compound; symmetry; system; method; remark; result
Sr2CrN3; P-1, triclinic; vacant N site, site 2i at 0.4 0.84 0.91; r2SCAN with HSE06 band edges; -; luminescence band width at 300 K for capture of a hole by the defect with charge 0 0.42 eV
ThRh2Ge2; I4/mmm, tetragonal; dilute Ta impurity; r²SCAN; "it replaces Rh; with a chemical potential of -0.97 eV for the replaced atom"; impurity solution energy relative to its pure element 0.43 eV
thortveitite (Sc2Si2O7); C2/m; interstitial Sc; r2SCAN with HSE06 band edges; further charges may be stable; "no. of unpaired electrons for defect charge +3 0.00; no. of unpaired electrons for defect charge +2 1; no. of unpaired electrons for defect charge +1 0.00"
Ge(SeO3)2; P21/c; (010) surface, ending in O over O, Se, O and Ge, from the bulk band edges; r²SCAN; -; EA 4.8 eV